Simulation summary

Compound & System & Theory & Remark & E_ads (negative for stable adsorption) [eV] \\
\hline
adsorbed Cl₂ on alpha-quartz SiO₂(0001), 9.7 geminal SiOH/nm² & molecularly adsorbed at 0.70 per nm² & ωB97M-V//r2SCAN+rVV10 & the same calculation in r2SCAN+rVV10 missed its lab check & -0.26 \\